With PET-OMat-S (machine-learned potential), we obtain for Ce4AuCdCu2 in Pmmm (remark: without LO-TO splitting) a highest phonon wavenumber at q = 0 (without LO–TO splitting) of 172 cm^-1. With PW91, we obtain for 4H-germanium ((0001) biaxial strain, ε = -1%) a strain energy Es of 2.266 meV/atom and an average in-plane normal stress (+ tensile, − compressive) of -1.504 GPa. Calculations on TiHfSiGeO₈ in Imm2 with SevenNet-0 (machine-learned potential) (remark: without LO-TO splitting) yield a highest phonon wavenumber at q = 0 (without LO–TO splitting) of 820 cm^-1. With MACE-MPA-0 (machine-learned potential), we obtain for Fe4Co in Fmmm (-2% uniaxial strain along [010]) a mean atomic volume of 12 Å³/atom. With GLLB-SC, we obtain for SnGeSi₂O₈ in P1 (uniaxial strain ε = +1.5% along [001]) (remark: doubtful) a reciprocal of the direction-averaged inverse hole effective mass of 7.882 m_0. Calculations on LiCuHgI4 in P222 with MACE-MPA-0 (machine-learned potential) yield a lowest optical phonon frequency at Γ (imaginary shown as negative) of 29.53 cm^-1. With PBE, we obtain for Nb₅C₂N₃ in R-3m ((10-10) biaxial strain, ε = +2%) a calculated bandgap energy of 0.0 eV. Calculations on CaSr₂O₃ in P-3m1 with PBE yield a lowest optical phonon frequency at Γ (imaginary shown as negative) of 93.72 cm^-1, an orientationally averaged electronic relative permittivity εr,∞ of 3.816, a zero-frequency electronic refractive index (directional average) of 1.953 and a refractive index difference ne − no of 0.001. Calculations on NiCo₂Fe₃ in P-3m1 with SevenNet-0 (machine-learned potential) yield a ΔHf of 0.0 eV per atom. With PBE, we obtain for ordered Ge₀.₅Si₂.₅N₄ in Pm (uniaxial strain ε = +1.6% along [100]) a strain energy Es of 2.362 meV/atom and a uniaxial normal stress (compression negative) of 4.498 GPa. With PBE, we obtain for a sheet of WSeTe (remark: doubtful) a valence band maximum below the vacuum level of 4.6 eV. Calculations on CoPd in R-3m (+1% uniaxial strain along [0001]) with PBE yield a total magnetic moment per atom of 1.1 Bohr magnetons per atom. When unstrained CoPd (phase not stated) is measured, the saturation moment per atom is 1.16 μB.